DFT results

DFT (r2SCAN) predicts that P segregated to the Σ3 (111)[1-10] symmetric tilt GB in body-centred cubic W (interstitial, 1.44 solute atoms per nm²) has a closest P-W approach of 2.25 angstrom, a q_Bader(P solute) of -1.06 e and an additional expansion perpendicular to the boundary plane vs. the clean boundary of 0.13 angstrom.
scalar-relativistic CCSD(T) gives a neutral Ti atom interacting with a neutral Zr atom in vacuum (lowest electronic state found, relative to the separate atoms) (remark: not checked against measurements) an interaction energy ΔE_int at 0.35 Å of 4174.4 eV, an interaction energy ΔE_int at 0.4 Å of 2873.5 eV, an interaction energy ΔE_int at 0.45 Å of 2053.3 eV, an interaction energy ΔE_int at 0.5 Å of 1512.6 eV, an interaction energy ΔE_int at 0.6 Å of 867.2 eV and an interaction energy ΔE_int at 0.7 Å of 519.2 eV.
binary-encounter-Bethe (BEB) theory on Hartree-Fock orbitals with an ωB97M-V threshold gives gaseous Ru(PhEt)(cod) (name: (1,5-cyclooctadiene)(ethylbenzene)ruthenium) (remark: not checked against measurements; Hartree-Fock's electronic state may differ from DFT's) a total ionization cross section at an incident electron energy of 50 eV of 41.5 Å², a total ionization cross section at an incident electron energy of 70 eV of 43.9 Å², a total ionization cross section at an incident electron energy of 100 eV of 42.7 Å², a total ionization cross section at an incident electron energy of 200 eV of 33.9 Å², a total ionization cross section at an incident electron energy of 500 eV of 19.9 Å² and a total ionization cross section at an incident electron energy of 1000 eV of 12.1 Å².
r2SCAN+rVV10 predicts that the reaction Si-O + HF → Si-F + H-O of one molecule with one Si-O bond in amorphous phase of Hf2Si2O5N2 (mean over 2 typical bonds) (remark: barely checked against measurements; a learned potential made the glass; probably about 0.2 eV too low, to judge by coupled cluster on molecules; the search is unsure in glasses with a metal; many such bonds gave no path; the molecule may have easier ways to react; at some sites the attacked bond doesn't fully break; at some sites a higher saddle may lie on the way; at some sites it includes the molecule's move from another atom, where it may react more easily) has an activation barrier ΔE‡ referenced to the molecule's most stable precursor state at the bond of 1.30 eV.
CCSD(T)//PBE0-D3(BJ) predicts that the gas-phase reaction BH2OH → BHO + H2 (remark: not checked against measurements) has a reaction enthalpy ΔrH at T = 298 K of 41.2 kJ/mol.
r2SCAN+rVV10 gives acetone adsorbed on Si(100)-(2×1), with one H on each dimer atom (coverage 0.85 per nm², intact) (remark: at best metastable, as a reacted form is lower in r2SCAN+rVV10) a deformation energy of the surface of 0.01 eV, an adsorbate deformation energy of 0.01 eV, an E_int between the deformed adsorbate and surface of -0.38 eV and an Ec^nl contribution to E_ads of -0.23 eV.
DFT (r2SCAN) predicts that O_i defect in amorphous In-Ga-Zn oxide, cation ratio In:Ga:Zn = 4:1:1 (at a site where it rests at charge 0 as a peroxide ion, with O bonded to Zn at 2.04 Å, In at 2.20 Å, In at 2.46 Å, and O bonded to In at 2.10 Å, In at 2.35 Å) (remark: a learned potential made the glass; not checked against measurements, and a related check on crystals missed; one site in one model) has a charge-state transition level (0/2-) referenced to the VBM of 0.46 eV.
r2SCAN with semicore states gives an In atom (bonded to 5 O at 2.08 to 2.25 Å) in amorphous InGaZnO4 with a low mass density of 4.75 g cm⁻³ (defect-free, quenched sample 7) (remark: such values missed their lab check, which had only other elements; a learned potential made the glass) a ¹¹⁵In quadrupole coupling C_Q (eQV_zz/h) of 246 MHz.
rev-vdW-DF2 predicts that CF2/TiN(111) (Ti-terminated, clean) (coverage 1.08 per nm², intact) (remark: at best metastable, as a reacted form is lower in r2SCAN+rVV10) has a shortest C(adsorbate)-Ti(surface) bond length of 2.08 angstrom.
ωB97M-V//r2SCAN+rVV10 with a CCSD(T) cluster correction gives the reaction N-H* + SiH(NMe2)3 → N-Si(NMe2)3* + H2 (first ligand exchange) on β-phase Si3N4(0001) with surface group densities of 6.0 nm⁻² (NH2) and 6.0 nm⁻² (NH) (1.50 nm² cell) (remark: r2SCAN+rVV10 missed its lab check on barriers) an Ea from the adsorbed state of 2.18 eV, a transition-state energy relative to the separated reactants of 1.49 eV and an activation energy of the reverse reaction starting from the adsorbed products of 1.77 eV.
rev-vdW-DF2 predicts that NH3(ads) on RuSi(110) (CsCl structure type), mixed Ru–Si termination (0.97 nm² cell) has a work function at a coverage of 4.1 per nm² of 2.72 eV, an average QTAIM (Bader) charge per adsorbate at 4.1 nm⁻² of 0.04 e, a work function at a coverage of 5.1 per nm² of 2.55 eV, an average QTAIM (Bader) charge per adsorbate at 5.1 nm⁻² of 0.01 e, a work function at a coverage of 6.2 per nm² of 2.55 eV and an average QTAIM (Bader) charge per adsorbate at 6.2 nm⁻² of -0.02 e.
rev-vdW-DF2//r2SCAN+rVV10 predicts that the reaction O-[C2H6ClSi]* + MoCl5 → O-MoCl4* + [C2H6ClSi]Cl at a full inhibitor layer of dichlorodimethylsilane (bound by SiMe2Cl2 + H* → SiC2H6Cl* + HCl; 2.8 per nm²) on a-SiO2 slab with 4.1 surface OH per nm² (1.45 nm² cell) (remark: not checked against measurements; an unconfirmed saddle; one patch of a glass that a learned potential made; the slab has a lower form) has a transition-state energy relative to the separated reactants of 2.05 eV and an activation barrier relative to the adsorbed state of 2.51 eV.
hybrid DFT (HSE06) gives interstitial C in zinc-blende SiGe in F-43m (an ordered alloy, charge +1, spin 1/2, about C2v symmetry, nucleus: C with 2 Si at 1.84 Å and 1 Ge at 1.88 Å, part of the defect and with the most spin) (remark: sensitive to the k-mesh; rough, as it's sensitive to the k-mesh) a carbon-13 contact hyperfine coupling of 65.5 MHz and an axial component b of the carbon-13 hyperfine tensor (A∥ = a + 2b) of 51.9 MHz.
ωB97X-D3(BJ) predicts that an intermediate of the gas-phase oxidative addition Ru(acac)2(CO) + SiH4 → RuH(SiH3)(acac)2(CO) (singlet, with both the old and the new bonds; acac: acetylacetonate) has a Si-H internuclear distance for the bond broken in going from reactants to products of 1.63 angstrom, a Si-H Mayer bond order (bond broken by the reaction) of 0.53, a ruthenium–silicon distance for the bond that the reaction forms of 2.50 angstrom, a Ru-Si Mayer bond order (bond formed by the reaction) of 0.57, a ruthenium–hydrogen distance for the bond that the reaction forms of 1.65 angstrom and a Ru-H Mayer bond order (bond formed by the reaction) of 0.45.
HSE06 on r2SCAN+rVV10 geometries predicts that baddeleyite-type TiO2 with 4 Zr for Ti in 8 formula units (one quasi-random cell, stress-free, space group P1) (remark: not checked against measurements; functionals give different forms of the baddeleyite-type cell; the baddeleyite-type cell's phonons weren't tested) has a calculated bandgap energy of 4.6 eV.
transition-state theory on HSE06-D3(BJ)//r2SCAN+rVV10 gives MoO2Cl2 adsorbed on a full inhibitor layer of trimethoxy(propyl)silane (bound by Si(nPr)(OMe)3 + H* → SiC5H13O2* + CH4O; 2.3 per nm²) on monoclinic ZrO2(-111), hydroxylated (4.5 bridging OH per nm²) (1.33 nm² cell) (remark: not checked against measurements; with estimated vibrations) a common logarithm of k_des in s⁻¹ for the molecularly adsorbed species leaving intact at 250 °C of 13.0.
DFT (LDA) gives polar orthorhombic Hf0.5Zr0.5O2 (space group 29) with a cation-site Ce fraction of 6.25% ((001) film at 0% biaxial strain, one quasi-random Hf15Zr15Ce2O64 cell, uniform polarization reversal with the polar and spacer layers swapping roles) (remark: not checked against measurements) a switching barrier Eb of 46.1 meV per formula unit, an E_reversed − E_initial (dopants fixed in place) of -0.3 meV per formula unit and a ferroelectric polarization Ps along c, half of the total reversal 2P_s of 53.5 μC/cm2.
hybrid DFT (HSE06) gives Al adatom on free-standing monolayer 2H-MoS2 (remark: depends on the cell's size; not checked against measurements) a binding energy of the free neutral atom to the sheet (positive if bound) of 1.33 eV.
scalar-relativistic Hartree-Fock gives a neutral Ca atom interacting with a neutral Lu atom in vacuum (lowest electronic state found, head-on collision, by centre-of-mass energy) (remark: not checked against measurements) a r_min(E = 1 eV) of 2.539 angstrom, a r_min(E = 3 eV) of 2.221 angstrom, a r_min(E = 10 eV) of 1.796 angstrom, a r_min(E = 30 eV) of 1.443 angstrom, a r_min(E = 100 eV) of 1.098 angstrom and a r_min(E = 300 eV) of 0.839 angstrom.
transition-state theory on ωB97M(2)//PBE0-D3(BJ) gives the gas-phase reaction GeH3(hmds) → GeH2 + SiMe3(NHSiMe3) (hmds: bis(trimethylsilyl)amido) (remark: not checked against measurements) a log10 of the high-pressure-limit rate constant in s⁻¹ at 200 °C of -12.4, a log10 of the high-pressure-limit rate constant in s⁻¹ at 300 °C of -7.9 and a log10 of the high-pressure-limit rate constant in s⁻¹ at 400 °C of -4.8.
transition-state theory on optB88-vdW//r2SCAN+rVV10 gives the reaction Mo(CO)6 → Mo(CO)5* + CO* at a full inhibitor layer of 1-hexyne (bound by BuCCH → C6H9* + ½ H2; 5.9 per nm²) on bare Mo(110) (1.54 nm² cell, gas at 10 Pa) (remark: not checked against measurements; from a constrained structure, not a true saddle; the final products' energy is unknown; with estimated vibrations) a log10 of the net rate per site in s⁻¹ at 150 °C, ignoring competing reactions of -64.3, a log10 of the net rate per site in s⁻¹ at 250 °C, ignoring competing reactions of -52.7 and a log10 of the net rate per site in s⁻¹ at 350 °C, ignoring competing reactions of -44.8.
DFT (r2SCAN) predicts that Cl substituting for Al at the coincidence interface of NiAl(110) with Ru(0001) (one solute atom per 0.93 nm², matched at 8:15 surface cells, rotated by 30°, Ru strained by -0.2% and -2.2%) (remark: this method missed its lab check; an idealized interface, with no sites tried inside the Ru; the conductor would break within itself first) has an effect of solute on work of separation, per solute atom, Rice-Wang (positive = cohesion-enhancing, negative = embrittling), Ru-side fracture surface carrying the solute of -3.27 eV and a segregation-induced change in ideal work of fracture per unit area, solute ending up on the Ru fracture surface of -0.56 J m-2.
rev-vdW-DF2 predicts that solid Y(iPr-guan)3 (molecular crystal, space group P-1, 2 formula units per primitive cell) (remark: this method missed its lab check on differences between like compounds) has a ΔZPE of sublimation of -4.3 kJ/mol.
hybrid DFT (HSE06) gives a Zr–vacancy defect pair (Zr_Hf–V_O) in m-hafnium(IV) oxide (on the O site with 3 Hf neighbours at a mean 2.08 Å, net spin 0 μB at charge +2 and 1 μB at charge +1) (remark: the host also self-traps holes; such values missed their lab check) a free-to-bound emission linewidth at 0 K (hole capture in charge state +1) of 0.52 eV.